## HfCl4 (space group P2/c)
optB88-vdW//rev-vdW-DF2 results
remark: not checked against measurements; has imaginary modes
harmonic enthalpy of formation at 298 K (from solid Hf and Cl2 gas at 1 bar): -2.062 eV/atom

## CH3CH2CH2C(ads) → CH3CH2CHC(ads) + H(ads) on the Pt(111) surface
harmonic transition-state theory on r2SCAN+rVV10//rev-vdW-DF2 results
remark: the same calculation in rev-vdW-DF2 missed its lab check on barriers
log10 of the forward rate constant in s⁻¹ (200 °C): 5.5
log10 of the forward rate constant in s⁻¹ (300 °C): 6.9
log10 of the forward rate constant in s⁻¹ (400 °C): 7.8
log10 of the backward rate constant in s⁻¹ (300 °C, per site at unit coverages): 5.4

## Si(100)-(2×1):F with one F per dimer atom, etch step (*O)(*Si)(*SiF)SiF + HF(g) → (*O)(*SiF)SiF2 + *SiH (HF breaking the Si-Si back bond; O inserted in one of its back bonds), 1.18 nm² supercell
transition-state theory on r2SCAN+rVV10 results
remark: this method missed its lab check on barriers
log10 of the rate of crossing the barrier in s⁻¹ (from the gas at 1 Torr, per free site, 25 °C): -14.7
log10 of the rate of crossing the barrier in s⁻¹ (from the gas at 1 Torr, per free site, 250 °C): -7.1
log10 of the rate of crossing the barrier in s⁻¹ (from the gas at 1 Torr, per free site, 600 °C): -2.9
log10 of the rate constant of crossing the barrier in s⁻¹ (from the adsorbed state, 25 °C): -12.7
log10 of the rate constant of crossing the barrier in s⁻¹ (from the adsorbed state, 250 °C): -2.1
log10 of the rate constant of crossing the barrier in s⁻¹ (from the adsorbed state, 600 °C): 3.6

## a-SiO2 (4.1 Si-CH3/nm²), etch step (*O)3Si(CH3) + H2O(g) → (*O)2Si(CH3)(OH) + *OH (H2O breaking the Si-O back bond), Si site with initial Si-O bond lengths of 1.61, 1.64 and 1.66 Å and Si-C of 1.84 Å, cleavage of the 1.66 Å bond, 1.45 nm² surface cell
RPBE//r2SCAN+rVV10 results
remark: r2SCAN+rVV10 missed its lab check on barriers; may include the release of crowding strain; one patch of a glass that a learned potential made; one site of one small amorphous model
activation barrier (from the adsorbed state): 1.60 eV
transition-state energy (relative to the separated reactants): 1.50 eV
reverse barrier: 2.56 eV

## Σ25 (430)[001] symmetric tilt grain boundary in fcc Al
LAK + Landauer transport results
remark: the same calculation in r2SCAN missed its lab check
specific resistance: 0.349 fΩ m²
mean electron reflection probability: 32.0 %
Landauer conductance per area: 0.9180 ×10¹⁵ S/m²

## gaseous i-C3F7OCH3, name: heptafluoroisopropyl methyl ether
r2SCAN-D4//ωB97X-D3(BJ) results
remark: this method's mean absolute error is over its lab check's limit
vertical ionization energy: 11.22 eV

## SiH3N(C(CH3)(NCH(CH3)2))(CH(CH3)2)* → iPr-amd* + SiH3* on the Si-terminated NiSi2(111) surface, iPr-amd: N,N'-diisopropylacetamidinate
optB88-vdW//rev-vdW-DF2 results
remark: the same calculation in rev-vdW-DF2 missed its lab check
activation barrier from the adsorbed reactant: 0.41 eV
energy of the transition state relative to the gas-phase reactant: -0.44 eV

## gaseous InMe2(OMe), name: methoxodimethylindium
ωB97M-V//ωB97X-D3(BJ) results
root-mean-square radius of the extra electron's orbital in the relaxed anion: 2.3 Å